First-principles data

trigonal PtZrHfSe6 [P3m1], -1% biaxial strain in the (0001) plane | r2SCAN+rVV10 | energy difference ΔE with respect to the unstrained lattice: 2.436 meV/atom | half-trace of the in-plane stress tensor (compression negative): -1.634 GPa
wurtzite carborundum, +1.6% uniaxial strain along [1-100] | GFN1-xTB (tight binding) | energy difference ΔE with respect to the unstrained lattice: 3.135 meV/atom | uniaxial stress (tension positive): 5.548 GPa
rhombohedral ordered Cd0.25Zn0.75Se0.5Te0.5 [R3m], +2.25% uniaxial strain along [11-20] | r2SCAN+D3(BJ) | energy difference ΔE with respect to the unstrained lattice: 2.454 meV/atom | uniaxial stress (tension positive): 1.298 GPa
ottemannite Sn2S3 [Pnma], -1% biaxial strain in the (001) plane | rVV10 | energy difference ΔE with respect to the unstrained lattice: 0.959 meV/atom | half-trace of the in-plane stress tensor (compression negative): -0.634 GPa
L12 PtFe3 [Pm-3m], +3% biaxial strain in the (111) plane | MEAM (force field) | energy difference ΔE with respect to the unstrained lattice: 21.60 meV/atom | half-trace of the in-plane stress tensor (compression negative): 8.513 GPa
rhombohedral AlSiS [R-3m], +1.5% biaxial strain in the (0001) plane | LDA | energy difference ΔE with respect to the unstrained lattice: 4.172 meV/atom | half-trace of the in-plane stress tensor (compression negative): 2.095 GPa
rutile tin(IV) oxide [P42/mnm], +3.6% shear strain between [001] and [110] | GGA-PBEsol | energy difference ΔE with respect to the unstrained lattice: 4.411 meV/atom | shear stress σs: 3.225 GPa
trigonal ordered Hg0.125Zn0.875S0.75Te0.25 [P3m1], +3% biaxial strain in the (0001) plane, other dimensions held | PET-OMat-S+D3(BJ) (machine-learned potential) | energy difference ΔE with respect to the unstrained lattice: 16.66 meV/atom | half-trace of the in-plane stress tensor (compression negative): 3.712 GPa